Relaxed structures from a DFT study of a free-standing (101) film of 7 cation layers cut from polar orthorhombic (Pca21) ZrO2; polar axis c, bare

They can include metastable forms, forms that only their symmetry keeps from distorting, and reference structures, such as a clean host or a free molecule. Many lattices were held, and may come from another functional. Learned potentials proposed many of the starting structures, and made any amorphous part.

A film (28 O and 14 Zr atoms), relaxed in r2SCAN+rVV10:
42
Lattice="5.0622 0 0 0 7.3253 0 0 0 26.5" pbc="T T F"
O 1.598 2.07 6.987
O 2.424 5.657 7.532
Zr 1.194 3.928 7.735
Zr 1.441 0.222 7.854
O 4.355 3.529 8.21
O 0.064 6.058 8.152
O 0.398 1.137 9.329
O 2.755 0.264 9.379
Zr 3.625 5.53 9.39
O 2.07 3.74 9.475
Zr 3.898 2.282 9.854
O 4.477 4.118 10.644
O 4.569 6.62 11.115
Zr 1.255 0.257 11.18
O 2.195 5.643 11.215
O 2.509 2.053 11.343
Zr 1.264 3.783 11.59
O 0.016 1.979 11.748
O 2.231 0.205 13.017
Zr 3.632 5.746 12.954
O 2.634 3.731 13.21
O 0.286 4.673 13.164
Zr 3.61 1.807 13.304
O 4.698 0.06 13.8
O 2.606 5.691 14.748
O 4.82 2.6 14.781
Zr 1.292 3.95 15.033
O 2.377 1.803 15.052
Zr 1.317 7.258 15.087
O 0.272 5.574 15.772
Zr 3.777 1.937 16.661
O 2.547 3.808 16.695
O 0.403 0.784 16.811
O 2.782 7.219 16.869
Zr 3.826 5.469 17.295
O 5.018 3.55 17.363
O 2.878 1.942 18.433
Zr 1.38 0.175 18.564
Zr 1.515 3.436 18.607
O 4.964 6.182 18.712
O 2.387 5.288 18.856
O 0.692 1.77 19.513

A film (28 O and 14 Zr atoms), relaxed in r2SCAN+rVV10:
42
Lattice="5.0622 0 0 0 7.3253 0 0 0 26.1" pbc="T T F"
O 1.972 5.844 6.998
O 4.608 2.756 7.29
O 2.007 2.01 7.706
Zr 1.11 0.1 7.76
Zr 0.965 4.089 7.751
O 4.757 5.767 7.846
Zr 3.589 2.266 8.978
O 2.413 4.207 9.24
O 4.794 0.589 9.292
O 2.25 7.257 9.425
O 4.966 3.819 9.623
Zr 3.77 5.815 9.576
O 2.634 2.217 10.932
O 0.062 5.973 11.069
Zr 1.33 3.874 11.246
Zr 1.255 0.341 11.278
O 2.58 5.59 11.446
O 0.208 2.033 11.591
O 2.547 0.442 12.884
O 0.047 4.176 12.939
Zr 3.805 2.085 13.005
Zr 3.82 5.739 13.094
O 0.018 0.054 13.215
O 2.516 3.648 13.159
O 2.357 5.791 14.509
O 5.046 2.234 14.653
Zr 1.308 0.157 14.823
Zr 1.233 3.95 14.851
O 2.501 1.85 15.03
O 4.992 5.605 15.167
Zr 3.855 2.009 16.524
O 2.659 4.004 16.477
O 0.312 0.567 16.674
O 2.83 7.234 16.808
O 0.15 3.617 16.859
Zr 4.036 5.557 17.12
Zr 1.452 0.398 18.34
O 2.868 2.055 18.253
Zr 1.597 3.734 18.348
O 0.555 5.813 18.392
O 3.017 5.066 18.809
O 0.59 1.98 19.102

A film (28 O and 14 Zr atoms), relaxed in r2SCAN+rVV10:
42
Lattice="5.0622 0 0 0 7.3253 0 0 0 26.4" pbc="T T F"
O 1.57 2.028 6.979
O 2.389 5.619 7.501
Zr 1.158 3.895 7.712
Zr 1.401 0.173 7.832
O 0.024 6.005 8.12
O 4.317 3.487 8.185
O 0.35 1.084 9.303
O 2.703 0.204 9.372
Zr 3.592 5.481 9.371
O 2.03 3.72 9.454
Zr 3.855 2.241 9.82
O 4.442 4.064 10.624
O 4.541 6.549 11.07
Zr 1.21 0.217 11.157
O 2.156 5.592 11.237
O 2.469 2.027 11.308
Zr 1.224 3.732 11.591
O 5.036 1.921 11.712
Zr 3.6 5.688 12.927
O 2.217 0.218 12.984
O 2.595 3.66 13.232
O 0.213 4.557 13.166
Zr 3.595 1.786 13.279
O 4.703 7.308 13.692
O 4.922 2.415 14.733
O 2.511 5.7 14.669
Zr 1.254 7.255 14.992
O 2.452 1.706 15.113
Zr 1.245 3.944 15.092
O 0.204 5.58 15.674
Zr 3.836 1.926 16.649
O 2.658 3.883 16.666
O 0.419 0.678 16.832
O 2.909 7.128 17.034
O 0.136 3.489 17.118
Zr 4.02 5.41 17.398
O 2.892 1.968 18.402
Zr 1.462 0.328 18.519
Zr 1.589 3.587 18.597
O 0.559 5.779 18.615
O 3.025 4.89 19.07
O 0.675 1.888 19.421
